Calculated properties

MACE-MPA-0 (machine-learned potential) gives ZrW₂Cr₂MoN₆ [P312] (remark: doubtful: the cell and its end members may not have kept one structure) an energy of mixing from ZrW2Mo3N6 and ZrW2Cr3N6 in the P312 structure of 4.759 meV/atom.
r2SCAN+rVV10 gives a neutral Tl vacancy in Tl2CuNiF6 [P4/mmm] (30-atom cell) (remark: not the ground state) a density of states within about 0.4 eV of the Fermi level of 0.320 states/eV per atom, a spin polarisation near the Fermi level of -49.72 %, a net spin moment of the cell of 9.995 μB and a largest spin moment on one atom of 1.811 μB.
r²SCAN gives a neutral germanium antisite on the magnesium site (Ge(Mg)) in Mg₃CuAl₃Ge₂ [P31m] (supercell of 27 atoms) a density of states within about 0.4 eV of the Fermi level of 0.232 states/eV per atom.
r²SCAN gives the MnNiCu₂(100) surface [I-4m2] (film 5.4 angstroms in thickness) a work function of 4.4 eV.
MS0 gives a neutral V vacancy (13-fold site) in V6Ge2P [P31m] (27-atom cell) a density of states within about 0.4 eV of the Fermi level of 0.815 states/eV per atom.
r²SCAN gives the GdCuO₂(11-20) surface [R-3m] (film 7.2 angstroms in thickness) an electron affinity of 1.7 eV.
HSE06 gives the LaYPdCu(110) surface [F-43m] (film 10.0 angstroms in thickness) (remark: doubtful) a density of states within about 0.2 eV of the Fermi level of 0.584 states/eV per atom.
HSE06 gives Np2TaRh9 [P-3m1] a calculated band gap of 0.0 eV.